First-principles data

When Li4MgF6 in C2 is calculated with HSE06, the calculated lowest direct bandgap is 10.51 eV, the ρ is 2.71 g/cm^3 and the formation energy ΔE_cp relative to the most competing phases is 25 meV/atom.

We ran HSE06 on Pb2LuNbO6 in R3 and found that its calculated band gap is 3.99 eV.

When AlPCl8 in P-4 is calculated with PBE, the ρ is 1.42 g/cm^3, the formation energy ΔE_cp relative to the most competing phases is -75 meV/atom and the crystal binding energy relative to isolated atoms is 2.91 eV/atom.

We ran DD-RSH-CAM with spin-orbit coupling on LiCd2AlS4 in I-4 and found that its calculated band gap is 4.25 eV.

We ran r2SCAN+U on AgMoO2F4 in P1 and found that its site magnetic moment (max.) is 0.53 Bohr magnetons, its saturation magnetization is 0.00 T and its FM stabilisation energy against the most favourable competing order is -12 meV per magnetic atom.

We ran r2SCAN+rVV10 on RbAg4Br5 in I-4 and found that its net magnetic moment μ is 0.00 μ_B/atom.

When rubidium hexafluoroscandate (Rb3ScF6) in P2_1/c is calculated with HSE06, the calculated band gap is 8.62 eV.

When Sr2AuAs in Fm-3m is calculated with r²SCAN, the calculated lowest direct bandgap is 1.13 eV.

When LaFe4Si3O12 in R-3 is calculated with r2SCAN+U, the net magnetic moment μ is 0.35 μ_B/atom.

We ran r²SCAN on CmHfTaO6 in P-1 and found that its site magnetic moment (max.) is 6.43 Bohr magnetons, its saturation magnetization is 0.00 T and its FM stabilisation energy against the most favourable competing order is -7 meV per magnetic atom.

When HfNiSi2 in P4/nmm is calculated with r²SCAN, the V/N is 14.8 Å3/atom.

When Na2CoCl4 in Fd-3m (double counting: following, kelvin: 1200) is calculated with PBEsol+DMFT at 1200 K, the magnetic-ion contribution to the states at the poorer edge of the DMFT gap (0 if there is no gap or a wide band sets it) is 67 %.